Relaxed structures from a DFT study of these cases:
- P on Si's site with added H near the interface of HfO2/SiO2 on Si(001)
- P on Si's site near the interface of HfO2/SiO2 on Si(001)

They can include metastable forms and reference structures, such as a clean host or a free molecule. Learned potentials proposed many of the starting structures, and made any amorphous part.

A periodic cell (H5Hf33O130PSi121, charge +1, net moment 1 μB), relaxed in r2SCAN:
290
Lattice="10.8885 0 0 0 10.8885 0 1.0762 -0.3654 37.9438" pbc="T T T"
O 2.862 2.734 0.154
O 8.328 8.124 0.207
Si 9.473 9.278 0.236
Si 4.041 3.86 0.264
Si 2.016 7.05 0.34
Si 1.593 1.74 0.397
Si 4.114 9.394 0.385
Si 7.521 1.808 0.537
Si 7.211 6.977 0.475
Si 9.191 3.591 0.579
Si 0.26 8.155 1.514
Si 2.832 0.052 1.586
Si 5.685 2.786 1.635
Si 8.494 0.033 1.692
Si 3.033 5.469 1.699
Si 5.643 8.208 1.72
Si 0.103 2.775 1.838
Si 8.32 5.391 1.784
Si 4.284 1.368 2.944
Si 1.571 4.161 3.049
Si 9.812 6.798 2.968
Si 1.535 9.539 2.978
Si 7.048 9.581 3.022
Si 6.936 4.109 3.142
Si 4.349 6.813 3.098
Si 9.788 1.305 3.177
Si 2.934 2.724 4.34
Si 8.432 8.176 4.332
Si 5.644 0.031 4.371
Si 8.354 2.715 4.433
Si 0.228 5.49 4.432
Si 2.92 8.197 4.365
Si 0.261 -0.043 4.479
Si 5.645 5.481 4.511
Si 1.606 1.384 5.771
Si 6.981 1.377 5.774
Si 4.248 4.069 5.757
Si 9.733 4.104 5.767
Si 1.561 6.881 5.774
Si 7.084 6.852 5.758
Si 9.735 9.511 5.778
Si 4.265 9.568 5.75
Si 8.358 0.002 7.102
Si 0.219 2.742 7.121
Si 5.633 2.744 7.137
Si 2.868 5.44 7.086
Si 5.708 8.25 7.084
Si 2.941 0.036 7.158
Si 8.387 5.463 7.161
Si 11.085 8.181 7.162
H 5.457 5.666 7.398
P 4.576 6.542 8.216
Si 9.737 1.348 8.469
Si 4.319 1.384 8.518
Si 1.558 4.121 8.516
Si 7.027 4.062 8.502
Si 9.748 6.811 8.531
Si 1.596 9.514 8.492
Si 7.032 9.56 8.528
Si 11.073 -0.033 9.833
Si 2.96 2.781 9.842
Si 2.984 8.15 9.818
Si 5.688 0.035 9.883
Si 8.373 2.684 9.861
Si 5.702 5.401 9.928
Si 11.094 5.455 9.898
Si 8.378 8.178 9.883
Si 1.563 1.377 11.076
Si 9.687 4.083 11.202
Si 1.606 6.835 11.2
Si 6.992 6.845 11.248
Si 4.351 9.512 11.179
Si 7.032 1.358 11.296
Si 4.292 4.107 11.299
Si 9.713 9.54 11.273
Si 2.96 0.073 12.404
Si 11.066 2.658 12.448
Si 8.333 5.449 12.591
Si 2.951 5.53 12.624
Si 11.116 8.174 12.585
Si 8.33 -0.04 12.712
Si 5.682 2.731 12.67
Si 5.675 8.2 12.656
Si 1.527 4.047 13.726
Si 1.67 9.602 13.756
Si 4.275 1.304 13.929
Si 9.789 1.323 13.934
Si 9.732 6.814 13.935
Si 7.008 4.117 14.05
Si 4.251 6.926 14.061
Si 7.004 9.489 14.18
Si 2.624 2.521 15.08
Si 10.934 5.184 15.092
Si 0.558 0.181 15.184
Si 8.728 2.958 15.212
Si 3.279 8.778 15.246
Si 5.843 5.767 15.334
Si 5.097 10.412 15.262
Si 8.244 7.845 15.479
O 1.565 1.392 15.609
O 9.841 4.081 15.681
O 7.062 6.761 15.764
H 0.838 5.821 16.165
O 3.058 3.333 16.412
O 8.181 2.171 16.528
O 11.201 10.24 16.573
H 5.368 -0.028 16.657
O 5.092 5.427 16.732
O 2.487 8.65 16.7
O 8.918 8.098 16.954
Si 1.282 9.359 17.562
O 6.476 3.568 17.849
Si 7.85 2.723 18.023
Si 2.586 3.383 17.967
O 10.027 5.911 17.98
O 1.062 3.981 18.071
Si 5.31 4.654 18.134
Si 9.784 7.499 18.209
O 11.224 8.238 18.233
O 9.22 3.475 18.498
O 2.674 1.893 18.559
O 3.825 4.209 18.641
Si 10.497 4.498 18.656
O 1.964 10.265 18.706
O 7.411 1.527 18.985
O 5.952 5.572 19.296
Si 2.068 0.77 19.539
O 8.996 7.741 19.627
O 0.567 1.293 19.893
O 6.66 10.082 19.983
O 10.724 4.757 20.219
Si 7.524 0.555 20.263
O 9.126 0.28 20.414
Si 6.389 5.197 20.817
O 2.938 0.595 20.879
Si 10.383 1.048 21.054
O 7.833 4.536 21.074
Si 9.195 8.003 21.225
Hf 5.994 8.816 21.326
O 5.284 4.165 21.439
O 6.386 6.674 21.507
O 10.372 8.964 21.564
O 7.082 1.214 21.659
O 3.252 5.766 21.661
Hf 9.716 4.477 21.837
O 10.026 2.432 21.895
O 4.142 8.241 21.869
O 9.319 6.593 22.076
O 1.546 7.704 22.146
O 7.86 8.588 22.054
O 2.852 3.151 22.169
Si 3.888 4.375 22.196
O 11.026 0.289 22.335
Si 3.011 7.195 22.366
O 5.381 10.295 22.581
Hf 3.151 1.045 22.799
O 11.292 4.827 23.144
Hf 0.688 9.242 23.118
Hf 7.582 6.654 23.336
O 2.577 9.965 23.285
Hf 6.576 0.86 23.548
O 4.903 1.975 23.59
O 1.584 1.822 23.73
O 6.469 5.025 23.816
O 3.837 4.614 23.851
O 8.859 4.876 23.945
Hf 10.43 1.548 23.959
O 8.405 1.995 24.007
O 3.344 7.221 24.041
O 5.876 7.633 24.031
Hf 4.43 9.207 24.13
Hf 1.843 3.837 24.173
Hf 10.428 6.042 24.735
O 11.459 7.837 24.655
O 10.631 10.61 24.731
O 8.73 7.465 24.788
O 6.214 10.157 24.896
Hf 7.5 3.62 25.011
Hf 5.037 5.938 24.981
O 3.711 0.349 25.052
O 10.995 3.085 25.255
O 1.377 5.49 25.466
O 6.579 1.682 25.552
Hf 4.54 2.214 25.726
O 2.712 3.019 25.897
O 5.585 4.025 25.926
Hf 2.151 7.327 26.006
O 3.711 8.783 26.029
O 6.696 6.283 26.319
O 3.756 6.035 26.505
O 8.598 9.779 26.521
O 9.785 6.002 26.608
Hf 6.814 -0.238 26.761
O 1.449 0.786 26.847
Hf 8.293 7.597 26.783
Hf 10.516 10.43 26.785
O 7.991 3.766 26.904
O 1.274 9.128 26.864
Hf 3.013 10.485 26.901
O 9.918 1.463 27.029
Hf 0.932 2.725 27.153
O 4.684 0.897 27.351
O 6.493 8.82 27.557
Hf 6.503 4.925 27.887
O 9.968 7.952 28.018
O 1.936 6.909 28.066
O 7.261 1.139 28.194
O 10.384 3.921 28.203
O 2.235 3.797 28.317
Hf 8.87 2.503 28.373
O 4.899 3.671 28.445
Hf 3.371 5.479 28.486
O 8.017 6.179 28.546
Hf 9.949 5.862 28.746
O 5.217 6.394 28.845
O 2.765 9.725 28.86
O 10.614 10.341 28.87
Hf 0.829 8.52 28.97
Hf 5.59 1.885 29.199
O 0.918 1.874 29.347
O 7.291 3.477 29.401
Hf 5.761 8.333 29.385
O 5.399 10.486 29.654
O 3.722 1.512 29.899
O 11.061 6.947 30.113
Hf 2.351 2.976 30.195
O 9.269 1.888 30.272
O 2.9 5.121 30.376
O 7.375 8.21 30.368
Hf 3.596 10.366 30.513
Hf 10.892 0.498 30.579
O 9.529 4.671 30.741
O 4.397 8.475 30.888
O 0.922 9.371 30.88
O 5.847 2.504 31.236
Hf 7.921 3.25 31.386
O 1.937 0.867 31.605
O 1.05 3.698 31.65
Si 7.704 8.414 31.935
Si 10.572 4.512 31.954
O 3.498 3.389 32.067
O 7.068 4.932 32.078
Hf 11.157 7.874 32.123
O 9.165 7.855 32.205
O 9.876 0.097 32.274
O 2.388 7.22 32.255
O 7.452 9.962 32.309
Hf 2.507 5.193 32.446
Si 4.825 2.604 32.506
O 7.806 1.719 32.635
O 11.228 5.823 32.62
O 3.205 9.845 32.698
O 6.496 7.598 32.757
Si 8.403 0.254 32.913
O 4.251 1.128 32.896
O 4.718 5.95 32.943
Hf 4.05 7.961 32.946
Si 2.739 0.482 32.989
O 9.759 3.599 33.065
Si 6.368 5.945 33.087
O 5.434 3.322 33.843
O 11.197 8.721 33.924
O 1.919 0.784 34.314
O 2.423 5.201 34.416
O 8.259 0.07 34.542
O 7.177 5.843 34.507
Si 9.976 3.446 34.718
O 3.408 7.624 34.815
O 11.5 2.891 35.076
O 9.252 7.474 35.248
O 3.481 2.545 35.341
O 8.785 2.519 35.264
O 9.633 4.919 35.283
Si 10.753 8.141 35.348
Si 1.948 1.965 35.431
Si 5.107 2.801 35.362
Si 2.434 6.459 35.424
Si 7.806 1.249 35.543
O 6.193 1.577 35.524
Si 8.48 6.065 35.459
O 11.819 6.99 35.744
O 5.435 3.809 36.613
O 10.8 9.233 36.592
O 1.854 1.278 36.905
O 2.867 5.885 36.893
O 7.864 5.999 36.97
O 8.148 0.785 37.051
H 5.842 9.606 37.124
H 10.767 3.668 37.207
O 4.12 7.882 37.865

A periodic cell (H5Hf33O130PSi121, charge +1, net moment 1 μB), relaxed in r2SCAN:
290
Lattice="10.8885 0 0 0 10.8885 0 1.0762 -0.3654 37.9438" pbc="T T T"
O 2.881 2.76 0.143
Si 4.056 3.892 0.249
O 8.349 8.146 0.201
Si 9.494 9.3 0.227
Si 2.046 7.081 0.336
Si 1.617 1.762 0.396
Si 4.144 9.423 0.391
Si 7.542 1.833 0.531
Si 7.236 6.995 0.473
Si 9.218 3.612 0.579
Si 0.29 8.183 1.495
Si 2.861 0.086 1.592
Si 5.71 2.836 1.608
Si 8.521 0.057 1.678
Si 3.053 5.493 1.695
Si 5.668 8.224 1.718
Si 0.13 2.795 1.838
Si 8.351 5.415 1.783
Si 4.305 1.444 2.931
Si 9.857 6.824 2.954
Si 1.562 9.557 2.971
Si 7.074 9.609 3.005
Si 6.955 4.138 3.137
Si 1.59 4.188 3.055
Si 4.37 6.832 3.098
Si 9.81 1.323 3.173
Si 5.672 0.098 4.315
Si 8.479 8.205 4.297
Si 8.373 2.738 4.418
Si 2.955 2.775 4.368
Si 0.255 5.514 4.438
Si 2.946 8.213 4.36
Si 0.289 -0.027 4.466
Si 5.67 5.506 4.512
Si 7.15 6.864 5.712
Si 4.309 9.632 5.673
Si 1.63 1.389 5.775
Si 7.009 1.394 5.762
Si 4.292 4.115 5.805
Si 9.75 4.116 5.764
Si 1.605 6.885 5.789
Si 9.768 9.525 5.771
Si 5.896 8.43 6.886
Si 2.973 0.025 7.146
Si 8.405 0.037 7.09
Si 0.21 2.724 7.112
Si 5.645 2.73 7.131
Si 2.854 5.415 7.152
Si 8.399 5.474 7.15
Si 0.206 8.168 7.155
H 4.965 7.459 7.812
Si 4.318 1.383 8.521
Si 9.731 1.373 8.482
Si 1.521 4.073 8.52
Si 6.986 4.103 8.478
Si 9.747 6.812 8.535
Si 1.59 9.515 8.479
Si 7.088 9.607 8.503
P 4.004 6.514 8.799
Si 11.06 -0.042 9.832
Si 5.688 0.021 9.862
Si 8.327 2.71 9.853
Si 2.942 2.755 9.851
Si 5.618 5.368 9.945
Si 11.067 5.429 9.898
Si 2.881 8.149 9.936
Si 8.361 8.17 9.872
Si 1.549 1.355 11.092
Si 9.659 4.067 11.213
Si 6.961 6.826 11.226
Si 4.368 9.507 11.198
Si 7.012 1.348 11.297
Si 4.277 4.042 11.338
Si 1.525 6.783 11.278
Si 9.692 9.523 11.277
Si 2.951 0.044 12.408
Si 11.043 2.636 12.448
Si 8.299 5.437 12.583
Si 2.941 5.492 12.642
Si 11.067 8.161 12.62
Si 8.315 -0.051 12.706
Si 5.663 2.684 12.703
Si 5.666 8.168 12.663
Si 1.504 4.017 13.738
Si 1.651 9.583 13.77
Si 9.768 1.305 13.945
Si 4.255 1.266 13.957
Si 9.689 6.791 13.951
Si 6.988 4.101 14.059
Si 4.231 6.901 14.07
Si 6.99 9.471 14.18
Si 2.603 2.493 15.091
Si 10.911 5.166 15.093
Si 0.537 0.161 15.189
Si 8.709 2.943 15.213
Si 5.821 5.748 15.341
Si 3.257 8.749 15.253
Si 5.077 10.371 15.275
Si 8.218 7.829 15.49
O 1.542 1.371 15.627
O 9.824 4.062 15.689
O 7.027 6.756 15.779
H 0.817 5.814 16.159
O 3.041 3.318 16.414
O 8.158 2.159 16.529
O 11.178 10.215 16.575
H 5.355 -0.076 16.671
O 5.068 5.405 16.737
O 2.466 8.625 16.707
O 8.896 8.086 16.961
Si 1.262 9.34 17.566
O 6.459 3.555 17.858
Si 7.833 2.71 18.025
Si 2.57 3.368 17.97
O 10.007 5.896 17.979
O 1.046 3.967 18.07
Si 5.292 4.639 18.14
Si 9.765 7.484 18.213
O 11.205 8.22 18.241
O 9.205 3.459 18.5
O 2.66 1.877 18.557
O 3.807 4.194 18.648
Si 10.481 4.484 18.655
O 1.946 10.25 18.706
O 7.397 1.51 18.984
O 5.935 5.563 19.298
Si 2.055 0.755 19.539
O 8.979 7.726 19.632
O 11.444 1.282 19.894
O 6.652 10.069 19.986
O 10.711 4.747 20.218
Si 7.514 0.543 20.264
O 9.116 0.269 20.413
Si 6.381 5.19 20.817
O 2.926 0.582 20.878
Si 10.371 1.039 21.055
O 7.826 4.53 21.072
Si 9.188 7.994 21.228
Hf 5.987 8.806 21.33
O 5.278 4.157 21.441
O 6.381 6.667 21.507
O 10.368 8.954 21.559
O 7.075 1.204 21.659
O 3.247 5.758 21.662
Hf 9.708 4.469 21.838
O 10.016 2.424 21.895
O 4.133 8.233 21.865
O 9.314 6.585 22.08
O 1.538 7.695 22.148
O 7.855 8.581 22.059
O 2.847 3.143 22.169
Si 3.882 4.368 22.197
O 11.013 0.28 22.337
Si 3.004 7.187 22.366
O 5.371 10.289 22.583
Hf 3.146 1.037 22.797
O 11.286 4.819 23.142
Hf 0.68 9.234 23.117
Hf 7.577 6.648 23.338
O 2.569 9.958 23.286
Hf 6.57 0.853 23.548
O 4.898 1.969 23.589
O 1.578 1.813 23.727
O 6.463 5.019 23.816
O 3.831 4.606 23.852
O 8.853 4.87 23.947
Hf 10.424 1.541 23.961
O 8.399 1.989 24.008
O 3.339 7.215 24.041
O 5.87 7.629 24.028
Hf 4.423 9.202 24.131
Hf 1.836 3.83 24.172
Hf 10.424 6.037 24.734
O 11.454 7.832 24.655
O 10.627 10.604 24.734
O 8.726 7.461 24.787
O 6.209 10.151 24.897
O 3.706 0.343 25.049
Hf 7.494 3.614 25.011
Hf 5.032 5.932 24.98
O 10.992 3.079 25.256
O 1.373 5.484 25.464
O 6.574 1.677 25.552
Hf 4.535 2.21 25.723
O 2.707 3.014 25.897
O 5.58 4.02 25.926
Hf 2.147 7.322 26.006
O 3.707 8.778 26.03
O 6.693 6.28 26.316
O 3.752 6.031 26.504
O 8.593 9.778 26.521
O 9.783 6 26.607
Hf 6.809 -0.24 26.761
O 1.446 0.782 26.848
Hf 8.291 7.595 26.782
Hf 10.512 10.426 26.787
O 7.989 3.764 26.902
O 1.271 9.126 26.863
Hf 3.01 10.481 26.899
O 9.916 1.46 27.029
Hf 0.931 2.722 27.154
O 4.68 0.895 27.349
O 6.491 8.817 27.555
Hf 6.502 4.924 27.887
O 9.967 7.953 28.015
O 1.932 6.906 28.066
O 7.259 1.138 28.192
O 10.382 3.92 28.201
O 2.235 3.797 28.317
Hf 8.868 2.502 28.372
O 4.898 3.671 28.448
Hf 3.371 5.479 28.487
O 8.016 6.18 28.545
Hf 9.949 5.862 28.744
O 5.217 6.393 28.845
O 2.764 9.723 28.858
O 10.612 10.341 28.872
Hf 0.829 8.521 28.969
Hf 5.59 1.885 29.198
O 0.92 1.874 29.347
O 7.292 3.479 29.399
Hf 5.764 8.332 29.385
O 5.399 10.485 29.651
O 3.723 1.511 29.899
O 11.06 6.948 30.111
Hf 2.352 2.976 30.196
O 9.27 1.889 30.27
O 2.9 5.122 30.377
O 7.38 8.215 30.368
Hf 3.595 10.366 30.511
Hf 10.893 0.499 30.58
O 9.533 4.673 30.738
O 4.399 8.475 30.885
O 0.927 9.372 30.878
O 5.85 2.506 31.233
Hf 7.923 3.253 31.385
O 1.939 0.869 31.607
O 1.054 3.698 31.651
Si 7.71 8.418 31.935
Si 10.576 4.514 31.952
O 3.501 3.391 32.067
O 7.075 4.937 32.079
Hf 11.163 7.875 32.121
O 9.171 7.861 32.206
O 9.879 0.102 32.276
O 2.394 7.221 32.253
O 7.456 9.966 32.311
Hf 2.512 5.195 32.449
Si 4.829 2.606 32.504
O 7.808 1.724 32.635
O 11.233 5.825 32.618
O 3.211 9.848 32.695
O 6.501 7.602 32.756
Si 8.405 0.26 32.915
O 4.256 1.131 32.896
O 4.726 5.953 32.947
Hf 4.058 7.963 32.942
Si 2.745 0.484 32.989
O 9.763 3.603 33.063
Si 6.376 5.95 33.089
O 5.444 3.327 33.836
O 11.211 8.725 33.919
O 1.929 0.787 34.318
O 2.431 5.212 34.419
O 8.26 0.08 34.544
O 7.19 5.851 34.508
Si 9.985 3.454 34.716
O 3.416 7.638 34.81
O 11.508 2.896 35.073
O 9.266 7.483 35.245
O 8.792 2.531 35.263
O 3.488 2.557 35.335
O 9.646 4.927 35.281
Si 10.766 8.151 35.345
Si 1.958 1.972 35.43
Si 5.114 2.816 35.358
Si 2.446 6.472 35.424
Si 7.813 1.261 35.545
O 6.2 1.593 35.532
Si 8.494 6.074 35.458
O 11.832 7.001 35.749
O 5.44 3.838 36.596
O 10.815 9.251 36.581
O 1.87 1.292 36.907
O 2.895 5.909 36.892
O 7.884 6.011 36.972
O 8.164 0.799 37.051
H 5.877 9.639 37.135
H 10.796 3.694 37.209
O 4.148 7.915 37.861

A periodic cell (H5Hf33O130PSi121, charge +2), relaxed in r2SCAN:
290
Lattice="10.8885 0 0 0 10.8885 0 1.0762 -0.3654 37.9438" pbc="T T T"
O 2.855 2.742 0.186
O 8.341 8.116 0.24
Si 9.484 9.269 0.223
Si 4.051 3.847 0.253
Si 2.027 7.041 0.322
Si 1.594 1.737 0.391
Si 4.122 9.4 0.387
Si 7.534 1.8 0.513
Si 7.219 6.967 0.463
Si 9.208 3.588 0.563
Si 0.273 8.143 1.533
Si 2.844 0.056 1.617
Si 5.695 2.756 1.646
Si 8.505 0.03 1.688
Si 3.048 5.464 1.7
Si 5.649 8.203 1.725
Si 8.332 5.378 1.784
Si 0.106 2.771 1.851
Si 4.289 1.368 2.981
Si 1.586 4.16 3.041
Si 9.817 6.787 2.966
Si 1.55 9.532 2.986
Si 7.05 9.59 3.007
Si 6.946 4.093 3.128
Si 4.344 6.817 3.098
Si 9.793 1.295 3.176
Si 8.429 8.186 4.326
Si 5.64 -0.009 4.417
Si 2.947 2.747 4.391
Si 8.363 2.707 4.436
Si 0.239 5.482 4.436
Si 2.95 8.208 4.41
Si 5.649 5.463 4.491
Si 0.27 10.834 4.486
Si 7.112 6.798 5.698
Si 1.637 1.349 5.777
Si 6.986 1.371 5.767
Si 4.277 4.104 5.809
Si 9.769 4.073 5.758
Si 1.574 6.868 5.774
Si 4.357 9.469 5.826
Si 9.738 9.504 5.781
Si 8.367 0.015 7.1
Si 0.24 2.71 7.134
Si 5.642 2.729 7.144
Si 8.411 5.442 7.13
Si 2.883 5.474 7.145
Si 2.99 -0.012 7.168
Si 11.082 8.162 7.165
Si 5.875 7.952 7.38
H 6.704 6.934 8.279
Si 4.297 1.399 8.525
Si 9.706 1.379 8.479
Si 1.542 4.121 8.513
Si 6.985 4.121 8.469
P 4.18 6.797 8.534
Si 9.709 6.827 8.525
Si 1.553 9.545 8.485
Si 7.052 9.621 8.549
Si 11.044 -0.008 9.844
Si 5.68 0.067 9.89
Si 8.322 2.731 9.857
Si 2.942 2.797 9.858
Si 5.618 5.488 9.853
Si 11.059 5.457 9.89
Si 2.9 8.186 9.876
Si 8.37 8.214 9.909
Si 1.549 1.387 11.082
Si 9.662 4.092 11.203
Si 1.554 6.809 11.235
Si 6.962 6.857 11.222
Si 4.361 9.53 11.19
Si 7.018 1.384 11.307
Si 4.303 4.127 11.278
Si 9.711 9.549 11.294
Si 2.952 0.076 12.407
Si 11.048 2.663 12.455
Si 2.95 5.524 12.628
Si 8.305 5.464 12.586
Si 11.105 8.182 12.61
Si 8.321 -0.026 12.716
Si 5.665 2.751 12.678
Si 5.669 8.197 12.667
Si 1.508 4.057 13.725
Si 1.665 9.61 13.767
Si 4.262 1.316 13.931
Si 9.773 1.332 13.942
Si 9.704 6.822 13.933
Si 6.992 4.134 14.055
Si 4.231 6.936 14.065
Si 6.992 9.505 14.18
Si 2.607 2.532 15.088
Si 10.918 5.199 15.098
Si 0.544 0.186 15.195
Si 8.713 2.968 15.222
Si 5.824 5.78 15.347
Si 3.269 8.79 15.262
Si 5.087 10.429 15.272
Si 8.233 7.859 15.491
O 1.549 1.401 15.605
O 9.83 4.091 15.673
O 7.041 6.784 15.755
H 0.823 5.848 16.161
O 3.043 3.35 16.408
O 8.163 2.178 16.528
O 11.189 10.239 16.574
H 5.37 -0.004 16.661
O 5.074 5.444 16.738
O 2.474 8.654 16.704
O 8.91 8.107 16.956
Si 1.27 9.363 17.574
O 6.462 3.581 17.831
Si 7.832 2.733 18.029
Si 2.572 3.393 17.971
O 10.015 5.915 17.967
O 1.048 3.989 18.058
Si 5.298 4.663 18.141
Si 9.773 7.5 18.217
O 11.213 8.24 18.235
O 2.664 1.898 18.545
O 9.207 3.483 18.486
O 3.812 4.218 18.64
Si 10.484 4.505 18.657
O 1.957 10.274 18.704
O 7.387 1.539 18.986
O 5.948 5.58 19.295
Si 2.065 0.78 19.541
O 8.981 7.739 19.627
O 0.566 1.304 19.89
O 6.657 10.083 19.975
O 10.716 4.767 20.214
Si 7.518 0.557 20.26
O 9.124 0.291 20.387
Si 6.389 5.203 20.818
O 2.942 0.602 20.872
Si 10.375 1.054 21.047
O 7.832 4.539 21.062
Si 9.19 8.007 21.227
Hf 5.992 8.822 21.326
O 5.284 4.168 21.433
O 6.389 6.68 21.504
O 10.375 8.965 21.545
O 7.087 1.21 21.659
O 3.252 5.767 21.654
Hf 9.711 4.481 21.839
O 10.019 2.438 21.887
O 4.141 8.242 21.861
O 9.316 6.598 22.075
O 1.544 7.706 22.137
O 7.859 8.597 22.055
O 2.854 3.152 22.164
Si 3.888 4.378 22.192
O 11.011 0.289 22.326
Si 3.009 7.196 22.359
O 5.373 10.302 22.578
Hf 3.155 1.047 22.797
O 11.292 4.829 23.137
Hf 0.686 9.242 23.108
Hf 7.579 6.66 23.338
O 2.573 9.968 23.277
Hf 6.575 0.86 23.548
O 4.905 1.979 23.589
O 1.582 1.821 23.72
O 3.836 4.616 23.846
O 6.469 5.027 23.811
O 8.858 4.877 23.938
Hf 10.428 1.548 23.953
O 8.403 1.998 24.004
O 3.342 7.223 24.035
O 5.874 7.636 24.027
Hf 4.426 9.209 24.125
Hf 1.842 3.837 24.165
O 11.459 7.837 24.646
Hf 10.429 6.042 24.729
O 10.632 10.611 24.725
O 8.732 7.467 24.786
O 6.213 10.156 24.891
O 3.71 0.349 25.045
Hf 7.5 3.621 25.006
Hf 5.036 5.939 24.975
O 10.995 3.086 25.248
O 1.377 5.489 25.46
O 6.58 1.681 25.551
Hf 4.54 2.215 25.723
O 2.711 3.019 25.89
O 5.584 4.026 25.922
Hf 2.15 7.327 25.997
O 3.71 8.782 26.024
O 6.698 6.28 26.314
O 3.756 6.036 26.5
O 8.599 9.777 26.517
O 9.785 5.998 26.603
Hf 6.815 -0.242 26.755
O 1.449 0.786 26.843
Hf 8.294 7.595 26.779
Hf 10.517 10.43 26.776
O 7.991 3.763 26.901
O 1.272 9.127 26.857
Hf 3.014 10.485 26.893
O 9.919 1.463 27.021
Hf 0.931 2.725 27.142
O 4.683 0.896 27.348
O 6.497 8.814 27.552
Hf 6.502 4.922 27.881
O 9.968 7.947 28.015
O 1.93 6.904 28.06
O 7.261 1.133 28.19
O 10.384 3.917 28.2
O 2.235 3.794 28.312
Hf 8.869 2.499 28.365
O 4.898 3.664 28.44
Hf 3.369 5.479 28.476
O 8.018 6.173 28.543
Hf 9.95 5.859 28.736
O 5.215 6.389 28.84
O 2.765 9.718 28.851
O 10.615 10.338 28.864
Hf 0.83 8.518 28.96
Hf 5.591 1.88 29.189
O 0.921 1.87 29.347
O 7.289 3.471 29.398
Hf 5.766 8.326 29.377
O 5.397 10.475 29.645
O 3.726 1.504 29.901
O 11.06 6.945 30.112
Hf 2.355 2.971 30.186
O 9.267 1.881 30.268
O 2.901 5.121 30.372
O 7.38 8.203 30.365
Hf 3.594 10.357 30.502
Hf 10.894 0.494 30.569
O 9.53 4.661 30.744
O 4.401 8.466 30.885
O 0.931 9.367 30.872
O 5.854 2.49 31.235
Hf 7.924 3.24 31.375
O 1.941 0.861 31.607
O 1.058 3.693 31.647
Si 7.708 8.412 31.93
Si 10.578 4.506 31.951
O 3.506 3.387 32.062
O 7.076 4.923 32.081
Hf 11.16 7.867 32.105
O 9.169 7.857 32.212
O 9.882 0.088 32.269
O 2.392 7.216 32.254
O 7.452 9.96 32.304
Hf 2.512 5.189 32.431
Si 4.829 2.598 32.498
O 7.816 1.719 32.646
O 11.232 5.818 32.618
O 3.216 9.841 32.698
O 6.502 7.593 32.755
Si 8.409 0.248 32.903
O 4.253 1.13 32.913
O 4.724 5.945 32.941
Hf 4.059 7.957 32.93
Si 2.745 0.475 32.984
O 9.775 3.591 33.071
Si 6.373 5.941 33.079
O 5.439 3.317 33.84
O 11.214 8.707 33.92
O 1.927 0.774 34.318
O 2.428 5.19 34.411
O 8.272 0.057 34.536
O 7.184 5.839 34.505
Si 9.987 3.438 34.715
O 3.421 7.621 34.814
O 11.508 2.884 35.092
O 8.801 2.51 35.278
Si 5.116 2.787 35.349
O 9.639 4.906 35.294
O 9.266 7.464 35.261
Si 10.77 8.126 35.335
Si 1.956 1.956 35.425
O 3.491 2.534 35.364
Si 8.489 6.055 35.447
Si 2.447 6.453 35.405
Si 7.817 1.239 35.526
O 6.204 1.567 35.525
O 11.836 6.984 35.76
O 5.449 3.789 36.614
O 10.809 9.22 36.59
O 1.859 1.268 36.909
O 2.89 5.878 36.883
O 8.152 0.768 37.043
O 7.872 5.994 36.967
H 5.838 9.617 37.125
H 10.808 3.678 37.207
O 4.113 7.897 37.888
